Computed values

r2SCAN+rVV10 run on Sn_6 on fully CH3-terminated Si(111) (one CH3 on each top Si atom), lowest-energy structure lying parallel to the surface finished: shortest Sn-Sn internuclear distance in the cluster = 2.72 Å, distance to the nearest surface H atom = 3.16 Å, sum of the Bader charges of the cluster atoms = 0.08 e, net spin magnetization of the cluster by Hirshfeld partitioning = 0.0 μB, adhesion energy from a single-point free-cluster reference at the supported geometry (positive if bound) = 0.75 eV